{"compound": "ordered Mg0.5Zn0.5O", "space_group": "Pmc21", "system": "Au-on-Zn substitution, atomically ordered alloy", "method": "HSE06", "nearest-neighbor Au-O distance (charge state -1) [angstrom]": 2.04, "off-centre displacement of the Au atom at charge -1 [angstrom]": 0.70}
{"compound": "NiSi", "space_group": "Pnma", "system": "Pt-N complex (substitutional Pt and off-center substitutional N on two Ni sites), MnP structure, supercell of 96 lattice sites, interatomic distance 3.45 Å, site-to-site distance 3.34 Å, 1 shared host neighbour(s), N bonded to 3 Si and 1 Ni", "method": "r²SCAN", "relaxation volume difference ΔΩ_rel (pair minus sum of isolated defects) [Å^3]": -0.1, "maximum displacement d_max of the host atoms [angstrom]": 0.48, "Bader charge on Pt [e]": -1.66, "d_min(Pt-Si) [angstrom]": 2.38, "displacement of Pt from the ideal lattice site [angstrom]": 0.08, "Bader charge on N [e]": -2.19}
{"compound": "Pt(001) top electrode / P4mm PbTiO3(001) / SrO-terminated SrRuO3(001) bottom electrode stack under short-circuit conditions", "system": "17 cation planes thick, ending in TiO2, cubic perovskite SrRuO3 and fcc Pt strained to fit the film, abrupt single-domain model, polarized away from the top interface, reached by spontaneous reversal from the opposite polarity, planes counted from the interface that the polarization points away from", "method": "r2SCAN+rVV10", "remark": "not checked against measurements", "out-of-plane polar off-centering of cations relative to anions in cation plane 1 [angstrom]": 0.21, "out-of-plane polar off-centering of cations relative to anions in cation plane 2 [angstrom]": 0.32, "out-of-plane polar off-centering of cations relative to anions in cation plane 3 [angstrom]": 0.27, "out-of-plane polar off-centering of cations relative to anions in cation plane 4 [angstrom]": 0.34, "out-of-plane polar off-centering of cations relative to anions in cation plane 5 [angstrom]": 0.27, "out-of-plane polar off-centering of cations relative to anions in cation plane 6 [angstrom]": 0.34}
{"compound": "ZnS with 8.33% cation-site Ca doping in the layered-hexagonal (h-BN-type) phase, layers held planar", "system": "zero stress, one Zn44Ca4S48 special quasirandom structure (SQS)", "method": "r2SCAN+rVV10", "effective coordination number of zinc": 3.4, "mean bond distance of Zn to its bonded neighbours [angstrom]": 2.317, "effective coordination number of calcium": 4.8, "mean bond distance of Ca to its bonded neighbours [angstrom]": 2.683, "effective coordination number of sulfur": 3.5, "mean bond distance of S to its bonded neighbours [angstrom]": 2.335}
{"compound": "cleavage of the Si–O bond by H3PO4 in water for the Si(OH)2F-OSiH3 cluster model of SiO2", "system": "associative pathway, 2 additional explicit waters, etchant concentration 1 mol/L", "method": "ωB97M-V/SMD//B3LYP-D4", "remark": "this method missed its lab check", "relative electronic energy of the product complex (separated reactants set to zero) [kJ/mol]": -30.8}
{"compound": "bilayer of GaSe-type Ga2SSe (S-Ga-Ga-Se from the bottom) on ZrS2 midway between AbC AbbA and AbC BccB stacking", "system": "bottom-up stacking notation, uppercase anions, strained into a commensurate 1×1 cell", "method": "rev-vdW-DF2", "remark": "not checked against measurements; sensitive to the choice of valence shells", "energy relative to AbC AbbA stacking [meV per unit cell]": 23.59, "interlayer distance between facing atomic planes [angstrom]": 3.133}
{"compound": "a-SiO2 terminated by OH at an areal density of 4.1 nm⁻²", "system": "band of the antisymmetric C-H stretch of CH3 bonded to C (2 modes per cell) at the reacting site after the step O-H* + SiMe3(OEt) → O-SiMe2(OEt)* + CH4, 1.5 nm² per periodic cell", "method": "PBEsol", "remark": "such values missed their lab check in r2SCAN+rVV10; one small patch, and a learned potential made the glass; the product may have lower forms", "ω_harm (intensity-weighted mean) [cm^-1]": 3039}
{"compound": "wurtzite AlN", "space_group": "P63mc", "system": "Pt-on-Al substitution, charge +2, spin 1/2, about Cs symmetry, nucleus: Pt with 4 N at 1.97 to 2.03 Å, part of the defect and with the most spin", "method": "PBEsol on HSE06 geometries", "site spin magnetisation (Voronoi-cell integration) [electrons]": 0.379}
{"compound": "AuAl", "space_group": "P21/m", "system": "N at a vacancy of Au near Au on Al's site, replacing one 2e Al atom whose nearest neighbor is Au at 2.61 Å, cell with β = 92°", "method": "r2SCAN + defect scattering theory", "remark": "not checked against measurements; less reliable, as a host atom has left its site; may depend on the cell's size", "Δρ_0,avg/c in the dilute limit [μΩ cm per at.%]": 37.3, "dilute-limit defect resistivity per at.% for current along a [μΩ cm per at.%]": 53.9, "residual resistivity increase per at.% of defects along [010], dilute limit [μΩ cm per at.%]": 35.6, "c-axis residual resistivity per atomic percent in the dilute limit [μΩ cm per at.%]": 22.4}
{"compound": "SrF2", "space_group": "Fm-3m", "system": "fluorite phase, (001)[100] shear deformation with the remaining strain components free to relax", "method": "r²SCAN", "ΔV/V_0 at shear strain γ = 21% [%]": 1.2, "ΔV/V_0 at shear strain γ = 24.5% [%]": 1.6}
{"compound": "atomic O on the Ru(10-10) surface", "system": "the most weakly bound atom of an adsorbed layer of 14.4 O atoms/nm² (10 per cell), with the others left on the surface, most stable site", "method": "rev-vdW-DF2", "remark": "metastable, as a structure with a displaced host atom lies lower", "h_O above the clean-surface top atomic plane [angstrom]": 0.50, "shortest O–Ru distance [angstrom]": 1.84, "minimum separation between this O and the remaining O adatoms [angstrom]": 2.36, "Bader charge on O [e]": -0.77}
{"compound": "aqueous conversion of [Hf(C7H3NO4)(OH)2(H2O)2] (pentagonal bipyramidal, singlet, ligand bound by 2 carboxyl O and 1 ring N) to [Hf(C7H3NO4)(OH)2(H2O)3] (dodecahedral, singlet, ligand bound by 2 carboxyl O and 1 ring N)", "system": "balanced by liquid water; ligand, in any protonation state: dipicolinate", "method": "ωB97M-V/SMD//B3LYP-D4 with 12 explicit outer waters and a learned potential's vibrations", "remark": "not checked against measurements; unsure by about 10 kJ/mol", "standard Gibbs free energy change at 25 °C [kJ/mol]": 25.0}
{"compound": "fragmentation of adsorbed Ni(C2H5)Cl into NiCl and C2H5 adspecies on Al-terminated Ni2Al3(10-11)", "method": "RPBE//rev-vdW-DF2", "remark": "this method puts whole depositions too far uphill", "surface reaction energy ΔE, each adsorbate in its own cell [eV]": -0.44}
{"compound": "transition state of the gas-phase silylation Ni(dmap)2 + SiH2Cl2 → Ni(SiHCl2)(dmap) + Hdmap", "system": "singlet path; Hdmap: 1-dimethylamino-2-propanol, dmap: 1-dimethylamino-2-propoxide", "method": "ωB97X-D3(BJ)", "remark": "spin-contaminated", "Ni-O distance (breaking bond) [angstrom]": 1.96, "MBO of the breaking Ni–O bond": 0.94, "H-Si distance (breaking bond) [angstrom]": 2.94, "MBO of the breaking H–Si bond": 0.00, "bond-forming Ni···Si distance [angstrom]": 3.69, "Mayer bond order of the forming Ni-Si bond": 0.04}
{"compound": "MoO2I2(ads) → MoO2I(ads) + I(ads) on tetragonal MoSi2(110) (Mo/Si termination)", "method": "RPBE//rev-vdW-DF2", "remark": "this method puts whole depositions too far uphill", "surface reaction energy ΔE, each adsorbate in its own cell [eV]": -0.07}
{"compound": "HfZrO4", "space_group": "Pc", "system": "Ta on Hf's site next to a vacancy of Zr, an ordered alloy, in its lowest form at each charge", "method": "r²SCAN", "remark": "the supercell may bias an open shell's anisotropy; not checked against measurements", "dE_f/dε_∥ ((001) biaxial strain, tension positive, charge state -4, E_F = E_VBM) [meV/%]": -76, "slope of defect formation energy vs. tensile strain, uniaxial stress along [100], charge -4, Fermi level at the valence band edge [meV/%]": 64}